With PET-OMat-S (machine-learned potential), we obtain for V2MnFeRu4 (I4/mmm) a bulk modulus B of 221 GPa. Calculations on TiTaZn2 (P4/mmm) with DFT-HSE06 yield a lowest optical-branch frequency at the BZ center (negative for an imaginary mode) of 125.6 1/cm. With HSE06+D3(BJ), we obtain for SiO2 (P-3m1) a theoretical E_gap of 8.6 eV. As measured, SiO2 (phase not stated) has a band gap of 9.0 eV (300 K). With WC, we obtain for tetragonal HfO2 (+1.5% biaxial strain in the (110) plane) a theoretical E_gap of 4.6 eV. In the lab, unstrained HfO2 (monoclinic, P21/c) shows a band gap of 5.7 eV. Calculations on SrMg2Y (Fm-3m) with DFT-r2SCAN yield a DOS within ~0.2 eV of E_F of 0.901 states/eV per atom, a ⟨v_F⟩ of 4.002 10⁵ m/s, an intraband plasma frequency ω_p (isotropic average) of 4.035 eV and a directionally averaged resistivity–mean free path product of 13.89 10⁻¹⁶ Ω m². With DFT-PBEsol, we obtain for ZnAg2SiTe4 (I-42m) a Voigt–Reuss–Hill shear modulus of 16.60 GPa, a Young's modulus E in the Hill approximation of 44.87 GPa, an elastic tensor component C11 of 62.57 GPa, an elastic tensor component C12 of 41.74 GPa, an elastic tensor component C13 of 44.11 GPa and an elastic tensor component C33 of 67.92 GPa. With PET-OMat-S (machine-learned potential), we obtain for In2Ga2As3Sb (P3m1) a volume of 28 A^3/atom. With OFR2, we obtain for LaAuSi (P63mc) a theoretical E_gap of 0.0 eV.